First-principles data

SrMnInBr5 (strontium manganese indium bromide) (space group #15)
functional: r²SCAN+U+rVV10
number of electrons in occupied 3d states per Mn atom: 5.2
centroid of the occupied Mn 3d PDOS (E_VBM = 0): -3.38 eV
number of electrons in occupied 5s states per In atom: 2.0
centroid of the occupied In 5s PDOS (E_VBM = 0): -1.98 eV
number of electrons in occupied 5p states per In atom: 0.8
number of electrons in occupied 4p states per Br atom: 5.6

RbCuZnSe2 (rubidium copper zinc selenide) (space group #67)
functional: r²SCAN+rVV10
number of electrons in occupied 4p states per Se atom: 5.1
centroid of the occupied Se 4p PDOS (E_VBM = 0): -2.67 eV

Sc-Ir-Sn compound ScIrSn (space group #194)
functional: DFT (r2SCAN)
number of electrons in occupied 3d states per Sc atom: 1.9
E_F-referenced center of mass of the occupied Sc 3d partial DOS: -2.44 eV
number of electrons in occupied 5d states per Ir atom: 8.2
E_F-referenced center of mass of the occupied Ir 5d partial DOS: -2.67 eV
number of electrons in occupied 5s states per Sn atom: 1.4
E_F-referenced center of mass of the occupied Sn 5s partial DOS: -8.43 eV

BaIr2GeB (space group #107)
functional: DFT (r2SCAN)
number of electrons in occupied 5p states per Ba atom: 6.0
E_F-referenced center of mass of the occupied Ba 5p partial DOS: -13.76 eV
number of electrons in occupied 5d states per Ir atom: 8.0
E_F-referenced center of mass of the occupied Ir 5d partial DOS: -3.43 eV
number of electrons in occupied 4s states per Ge atom: 1.6
E_F-referenced center of mass of the occupied Ge 4s partial DOS: -9.03 eV

Sc5Bi2As2 (space group Cmce)
functional: DFT (r2SCAN)
number of electrons in occupied 4s states per As atom: 1.6
E_F-referenced center of mass of the occupied As 4s partial DOS: -11.71 eV
number of electrons in occupied 4p states per As atom: 4.0
E_F-referenced center of mass of the occupied As 4p partial DOS: -3.78 eV

V-Ni-Pt compound VNi5Pt2 (space group #55)
functional: DFT (r2SCAN)
number of electrons in occupied 3d states per V atom: 3.9
E_F-referenced center of mass of the occupied V 3d partial DOS: -2.74 eV
number of electrons in occupied 3d states per Ni atom: 8.8
E_F-referenced center of mass of the occupied Ni 3d partial DOS: -2.08 eV
number of electrons in occupied 5d states per Pt atom: 9.0
E_F-referenced center of mass of the occupied Pt 5d partial DOS: -4.34 eV

BiCuPdS3 (bismuth copper palladium sulfide) (space group #19)
functional: DFT (r2SCAN)
number of electrons in occupied 6s states per Bi atom: 1.9
centroid of the occupied Bi 6s PDOS (E_VBM = 0): -10.72 eV
number of electrons in occupied 6p states per Bi atom: 2.3
number of electrons in occupied 3d states per Cu atom: 9.7
centroid of the occupied Cu 3d PDOS (E_VBM = 0): -1.96 eV
number of electrons in occupied 4d states per Pd atom: 8.9

sodium tellurate (space group #60)
functional: DFT (r2SCAN)
number of electrons in occupied 5s states per Te atom: 0.7
centroid of the occupied Te 5s PDOS (E_VBM = 0): -9.24 eV
number of electrons in occupied 5p states per Te atom: 1.3
centroid of the occupied Te 5p PDOS (E_VBM = 0): -5.04 eV
number of electrons in occupied 2p states per O atom: 5.1
centroid of the occupied O 2p PDOS (E_VBM = 0): -2.05 eV

CaYPd8B2 (calcium yttrium palladium boride) (space group #191)
functional: DFT (r2SCAN)
number of electrons in occupied 4d states per Y atom: 1.7
E_F-referenced center of mass of the occupied Y 4d partial DOS: -2.31 eV
number of electrons in occupied 4d states per Pd atom: 9.3
E_F-referenced center of mass of the occupied Pd 4d partial DOS: -3.20 eV
number of electrons in occupied 2p states per B atom: 2.4
E_F-referenced center of mass of the occupied B 2p partial DOS: -4.71 eV

Tm2MoO6 (thulium molybdenum oxide) (space group #15)
functional: DFT (r2SCAN)
number of electrons in occupied 5d states per Tm atom: 1.2
centroid of the occupied Tm 5d PDOS (E_VBM = 0): -3.11 eV
number of electrons in occupied 4d states per Mo atom: 3.3
centroid of the occupied Mo 4d PDOS (E_VBM = 0): -5.18 eV
number of electrons in occupied 2p states per O atom: 4.8
centroid of the occupied O 2p PDOS (E_VBM = 0): -2.84 eV

samarium molybdate (space group #15)
functional: DFT (r2SCAN)
number of electrons in occupied 5d states per Sm atom: 1.1
centroid of the occupied Sm 5d PDOS (E_VBM = 0): -2.86 eV
number of electrons in occupied 4d states per Mo atom: 3.4
centroid of the occupied Mo 4d PDOS (E_VBM = 0): -3.77 eV
number of electrons in occupied 2p states per O atom: 4.7
centroid of the occupied O 2p PDOS (E_VBM = 0): -1.99 eV

Tb-Al compound Tb2Al (space group #62)
functional: DFT (r2SCAN)
number of electrons in occupied 5d states per Tb atom: 2.1
E_F-referenced center of mass of the occupied Tb 5d partial DOS: -1.52 eV
number of electrons in occupied 3p states per Al atom: 2.3
E_F-referenced center of mass of the occupied Al 3p partial DOS: -1.73 eV

La3RhGa2 (space group Pnma)
functional: DFT (r2SCAN)
number of electrons in occupied 4s states per Ga atom: 1.2
E_F-referenced center of mass of the occupied Ga 4s partial DOS: -5.95 eV
number of electrons in occupied 4p states per Ga atom: 2.1
E_F-referenced center of mass of the occupied Ga 4p partial DOS: -1.35 eV

Ba6AsTe2Br3 (space group #12)
functional: r²SCAN+rVV10
number of electrons in occupied 5p states per Ba atom: 5.9
E_F-referenced center of mass of the occupied Ba 5p partial DOS: -14.93 eV
number of electrons in occupied 4s states per As atom: 1.8
E_F-referenced center of mass of the occupied As 4s partial DOS: -10.17 eV
number of electrons in occupied 4p states per As atom: 5.0
E_F-referenced center of mass of the occupied As 4p partial DOS: -2.26 eV

hexagonal Mn3Ge (space group #194)
functional: DFT (r2SCAN)
number of electrons in occupied 3d states per Mn atom: 5.7
E_F-referenced center of mass of the occupied Mn 3d partial DOS: -2.99 eV
number of electrons in occupied 4s states per Ge atom: 1.5
E_F-referenced center of mass of the occupied Ge 4s partial DOS: -9.70 eV
number of electrons in occupied 4p states per Ge atom: 3.5
E_F-referenced center of mass of the occupied Ge 4p partial DOS: -4.14 eV

Ba-Ni-Au-Sn compound BaNiAuSn2 (space group #129)
functional: DFT (r2SCAN)
number of electrons in occupied 5s states per Sn atom: 1.6
E_F-referenced center of mass of the occupied Sn 5s partial DOS: -7.29 eV
number of electrons in occupied 5p states per Sn atom: 3.1
E_F-referenced center of mass of the occupied Sn 5p partial DOS: -2.54 eV